Calculated properties

crystal & symmetry & functional & RPA formation energy minus that of the density functional [eV atom⁻¹] \\
\hline
Nb2GeC MAX phase & - & derived from our DFT code (r2SCAN) and from the RPA on formation and cohesion (on r2SCAN's orbitals) & -0.023 \\
orthorhombic NbGaGe & Fdd2 & derived from VASP (r2SCAN) and from the RPA on formation and cohesion (on r2SCAN's orbitals) & -0.028 \\
orthorhombic KBi2CuS4 & Cmc2_1 & derived from our DFT code (r2SCAN) and from the RPA on formation and cohesion (on r2SCAN's orbitals) & 0.006 \\
monoclinic Zr2TaTe6 & C2/m & derived from VASP (r2SCAN) and from the RPA on formation and cohesion (on r2SCAN's orbitals) & 0.052 \\
hexagonal Ti3C2S & P6_3/mmc & derived from our DFT code (r2SCAN) and from the RPA on formation and cohesion (on r2SCAN's orbitals) & 0.059 \\
orthorhombic Li2SiO3 & Cmc2_1 & derived from VASP (r2SCAN) and from the RPA on formation and cohesion (on r2SCAN's orbitals) & -0.055 \\
orthorhombic SrCu3Ga2 & Cmcm & derived from our DFT code (r2SCAN) and from the RPA on formation and cohesion (on r2SCAN's orbitals) & -0.002 \\
Bi6MoO12 & R-3 & derived from our DFT code (r2SCAN) and from the RPA on formation and cohesion (on r2SCAN's orbitals) & 0.026 \\
monoclinic ordered Ga0.75Al0.25N & Pm & derived from our DFT code (r2SCAN) and from the RPA on formation and cohesion (on r2SCAN's orbitals) & 0.01 \\
ScMg2Zn & F-43m & derived from VASP (r2SCAN) and from the RPA on formation and cohesion (on r2SCAN's orbitals) & 0.038 \\
cubic Ti3TaC4 & Pm-3m & derived from our DFT code (r2SCAN) and from the RPA on formation and cohesion (on r2SCAN's orbitals) & 0.044 \\
trigonal KNaSO4 & P3m1 & derived from our DFT code (r2SCAN) and from the RPA on formation and cohesion (on r2SCAN's orbitals) & -0.01 \\
hexagonal TlSc4S3 & P6_3/mmc & derived from our DFT code (r2SCAN) and from the RPA on formation and cohesion (on r2SCAN's orbitals) & 0.073 \\
wurtzite AlN & P63mc & derived from our DFT code (r2SCAN) and from the RPA on formation and cohesion (on r2SCAN's orbitals) & 0.02 \\
cubic Ti6PdGe & Pm-3 & derived from our DFT code (r2SCAN) and from the RPA on formation and cohesion (on r2SCAN's orbitals) & 0.032 \\
tetragonal YPt3Ge & P4mm & derived from our DFT code (r2SCAN) and from the RPA on formation and cohesion (on r2SCAN's orbitals) & 0.052 \\